Calculated properties

| Formula | Symmetry | Functional | Result |
|---|---|---|---|
| C₁₃H₁₄N₂O₂ | P1̄, No. 2 | r2SCAN+rVV10 | distance to the next valence band 0.33 eV |
| Fe₆Y₁₂Ge | Im3̄, No. 204 | r2SCAN meta-GGA | nearest neighbours (Fe–Fe) 2.18 Å; nearest neighbours (Y–Fe) 2.77 Å; nearest neighbours (Y–Ge) 3.45 Å |
| Al₁₂RhY₄ | Im3̄m, No. 229 | r2SCAN meta-GGA | mean Bader basin volume (Y) 15.9 Å³; mean Bader basin volume (Rh) 33.5 Å³; mean Bader basin volume (Al) 18.5 Å³ |
| ZnPd₂Si | Cmcm, No. 63 | r2SCAN meta-GGA | permittivity at 633 nm (ε1) -1.8; permittivity at 633 nm (ε2) 20 |